Simulation summary

| Compound | Symmetry | Method | me* [m0] |
|---|---|---|---|
| Tl2AtBr | R-3m | r²SCAN+rVV10 | 0.28 |
| TlCaScBr6 | #163 | r²SCAN+rVV10 | 2.90 |
| C10H12O4 | #14 | r²SCAN+rVV10 | 36.00 |
| C8H7NO3 | #7 | r²SCAN+rVV10 | 3.50 |